1. BaSn2Te3 (P-3m1): DD-RSH-CAM calculated smallest direct gap 1.053 eV
2. GaWCN (P3m1), in the AlWCN lattice: MS2 density of states within about 0.2 eV of the Fermi level 0.226 states/eV per atom, mean Fermi velocity 4.672 10⁵ m/s
3. TiMoP₂ (P3̄m1): PBEsol+SOC volume 14.3 Å³/atom
4. TaSe2 (R-3m), -0.75% uniaxial strain along [11-20]: rVV10 calculated band gap 0.00 eV [observed: unstrained TaSe2 (2H, P63/mmc): band gap 0 eV (a metal, no gap)]
5. tin dioxide (SnO₂) (Pnma): DFT (LDA) calculated band gap 1.04 eV [observed: SnO2 (P42/mnm): band gap 3.5 eV (n-type electrode)]
6. HfNiCu (I4mm): MACE-MPA-0 (machine-learned potential) (remark: without LO-TO splitting) highest zone-center phonon 205 cm-1
7. HfTiWCu (Imm2): DFT-r2SCAN density of states within about 0.4 eV of the Fermi level 0.709 states/eV per atom, highest zone-centre vibration of the computed cell 249.7 cm⁻¹
8. BaPtAl₂ (R3̄m): DFT-PBEsol (remark: without LO-TO splitting) highest zone-center phonon 354 cm-1
9. TaPt₂Al (P4/mmm): HISS lowest optical phonon at the zone centre (negative if imaginary) 90.05 cm⁻¹
10. ZrGaAl₂ (Fmmm): DFT (LDA) density of states within about 0.4 eV of the Fermi level 0.343 states/eV per atom
11. AlZrZn₂ (Amm2): DFT-PBEsol density 6.235 g/cm³, mean distance to the nearest neighbour 2.637 Å, lattice constant a 4.135 Å, lattice constant b 2.967 Å, lattice constant c 10.81 Å, mean distance from the Al site to its 13 nearest neighbours 2.917 Å
12. YNbAl4 (F-43m): MACE-MPA-0 (machine-learned potential) formation energy -0.38 eV/atom
13. SrCa₄CdSe₆ (C2/m), -3.6% (010) biaxial strain, out-of-plane dimension fixed: DFT (LDA) calculated smallest direct gap 1.869 eV
14. Ti3Cu2 (I4/mmm), at 4 GPa: DFT-r2SCAN lattice constant a 3.052 Å, lattice constant c 15.38 Å, density 6.278 g/cm³, mean distance to the nearest neighbour 2.598 Å, shortest distance from Cu to its first shell of neighbours 2.507 Å, longest distance from Cu to its first shell of neighbours 3.207 Å
15. Ca₂AuO₂Br (R3̄m): DFT (LDA) formation energy -2.40 eV/atom
16. Gd₃RbK₂S₆ (C2/m): PBEsol+U magnetic moment 1.75 μB/atom
17. ordered PbZnS₀.₅TeSe₀.₅ (Pm): DFT-r2SCAN (remark: doubtful) hole mass (harmonic mean over directions) 0.739 m_e
18. CsTlCu₂Br₃Cl (P1): DFT (LDA) calculated smallest direct gap 2.518 eV
19. GeSi8C (R3m): MACE-MPA-0 (machine-learned potential) volume 18.8 Å³/atom
20. InGaSTe (Pm), -1% biaxial strain in the (001) plane: DFT-PBEsol longest distance from S to its first shell of neighbours 2.564 Å, strain normal to the (001) plane 0.490 %
21. LaCu2GeSi (I4mm): WC formation energy -0.61 eV/atom
22. La2YNi2 (Cmmm): MACE-MPA-0 (machine-learned potential) formation energy -0.26 eV/atom
23. CdIn₂SnO₆ (R3), uniaxially strained by +3% along [11̄00], zero transverse strain: RS-DDH calculated band gap 2.77 eV
24. Ba₂CrO₄ (I4/mmm): DFT-r2SCAN density of states within about 0.2 eV of the Fermi level 0.495 states/eV per atom, spin polarisation near the Fermi level 100 %, largest spin moment on one atom 1.847 μB
25. LuAgSn (P6₃mc): r²SCAN+SOC formation energy -0.56 eV/atom
26. Ge₃Se₄O₂ (P1), +2.4% (010) biaxial strain: DD-r²SCANH calculated band gap 2.46 eV
27. Ba2LaRuO6 (R-3), +1% uniaxial strain along [11-20]: DFT-PBEsol (remark: not the ground state) magnetic moment 0.30 μB/atom
28. ZnAc₂O₄ (I4/mmm): DFT-PBEsol elastic constant C13 103.7 GPa, elastic constant C33 242.5 GPa, elastic constant C44 66.70 GPa, Poisson's ratio (Hill average) 0.304, longitudinal speed of sound in a polycrystal 4.983 km/s, transverse speed of sound in a polycrystal 2.645 km/s
29. Ag4BC (P4/mmm): HISS volume 14.6 Å³/atom
30. Ca₄AsSeSCl (I4̄m2): DFT-PBEsol (remark: without LO-TO splitting) highest zone-center phonon 226 cm-1
31. MgIn₂SnN₄ (I4̄2m): PET-OMat-S (machine-learned potential) (remark: without LO-TO splitting) highest zone-center phonon 591 cm-1
32. manganese aluminum boride MAB phase (Cmmm), -2% [100] uniaxial strain: r²SCAN+rVV10 magnetic moment 0.19 μB/atom